Simulation summary

crystal	symmetry	case	functional	remark	result
ordered Ba₀.₅Ca₀.₅TiO₃	Pmm2	-1.2% (100) biaxial strain	rigid-ion Morse (force field)	doubtful	strain energy 2.856 meV per atom; direction-averaged in-plane stress σip (positive for tension) -3.200 GPa
Hf2Pt2Co2ZnGa	P-4m2	+2.25% uniaxial strain along [110], other dimensions held	r2SCAN	-	near-Fermi-level density of states (DOS, window half-width ≈ 0.2 eV) 0.237 states/eV per atom; spin polarization near the Fermi level 92.48 %; highest spin magnetic moment among all atomic sites 1.500 μB
Pd6IrPt	P4/mmm	-	r2SCAN	doubtful	mass density 14.32 g cm⁻³
Sc2Fe2CSn2	C2/m	no spin	r2SCAN	-	unit-cell parameter a 10.80 Å; b-axis lattice constant 3.614 Å; cell length c 7.092 Å; mass density 6.425 g cm⁻³; mean nearest-neighbour (NN) spacing 2.168 Å
MoCu₃Co₂	P-6m2	-	AM05	-	net spin moment 0.58 μ_B/atom
Rb₃SbF₆	R3	-2% (0001) biaxial strain	PBEsol	-	strain energy 3.287 meV per atom; direction-averaged in-plane stress σip (positive for tension) -1.122 GPa
CrPSiO	Pmc21	-	HSE06	not the ground state	highest spin magnetic moment among all atomic sites 4.112 μB
MoRuAl	P-6m2	-	HSE06	-	calculated band gap 0.00 eV
ordered Cd₀.₇₅Hg₀.₂₅Se₀.₂₅Te₀.₇₅	P3m1	-	MVS	-	effective mass of electrons 0.15 mₑ
Si₂CN₄	Aea2	uniaxial [010] strain of -1%	r²SCAN+rVV10	-	average volume per atom 13.0 Å3/atom
BAl6P2As5	Imm2	-0.5% biaxial strain in the (001) plane	PBEsol	-	average volume per atom 20.7 Å3/atom
ordered PbSn₀.₅Si₀.₅P₂	I-4	-	LDA	doubtful: it relaxed to a cell whose proportions differ from the given one's by over 8%	effective mass of electrons 0.19 mₑ
Na₂HPSe₄	P1	keeping the Cu₂HPSe₄ lattice	HSE06	-	calculated minimum direct band gap 2.630 eV
Au₂Bi₂O₂SSe	P4mm	-	r²SCAN+D3(BJ)	-	heat of formation -0.61 eV atom⁻¹
BaLa₂Nb₂O₉	I4/mmm	uniaxial [100] strain of -0.5%	PBEsol	-	average volume per atom 13.9 Å3/atom
SrCoPdO₆	P-31c	-	HSE06	-	calculated band gap 0.00 eV